Calculated properties

| Compound | Space group | System | Functional | Remark | Result |
|---|---|---|---|---|---|
| Ca2O2BrCl2 | C2/m, monoclinic | - | DFT (r2SCAN) | doubtful: the cell and its end members may not have kept one structure | energy of mixing from Ca2O2Cl3 and Ca2O2Br3 in the C2/m structure -16.96 meV/atom |
| barium chromium nickel arsenide (BaCrNiAs2) | I-4m2, tetragonal | (100) in-plane biaxial strain of +2.4% | TASK | doubtful | net magnetic moment 0.40 μB/atom |
| manganese nickel palladium selenide (MnNiPdSe6) | P312, trigonal | - | MS2 | not the ground state; doubtful: it includes the strain energy of another functional's geometry | formation energy -0.39 eV/atom |
| calcium zirconium selenide (Ca6ZrSe8) | Fm-3m, cubic | (111) in-plane biaxial strain of +1.2% | DFT (r2SCAN) | without LO-TO splitting | highest zone-center phonon frequency 259 cm-1 |